DFT results

r2SCAN-D4//ωB97X-D3(BJ) run on post-reaction complex of the gas-phase protolysis NbF5 + HCl → NbClF4 + HF, singlet spin state (remark: not checked against measurements) finished: enthalpy at 298 K relative to the separated reactants = -1.9 kJ/mol
r2SCAN-D4//ωB97X-D3(BJ) run on pre-reaction complex of the gas-phase ligand exchange SiCl(CH3)3 + BH3 → SiH(CH3)3 + BH2Cl, singlet spin state (remark: not checked against measurements) finished: enthalpy at 298 K relative to the separated reactants = -30.9 kJ/mol
PW6B95-D3(BJ)//ωB97X-D3(BJ) run on pre-reaction complex of the gas-phase insertion Al(CH3)2Cl + SiH2 → Al(SiH2Cl)(CH3)2, singlet spin state (remark: not checked against measurements) finished: enthalpy at 298 K relative to the separated reactants = -138.0 kJ/mol
ωB97M-V//ωB97X-D3(BJ) run on reaction intermediate of RuOF4 + AlCl3 → RuOClF3 + AlCl2F (ligand exchange, gas phase), singlet state, after bond formation but before bond cleavage (remark: not checked against measurements) finished: enthalpy at 298 K relative to the separated reactants = -120.5 kJ/mol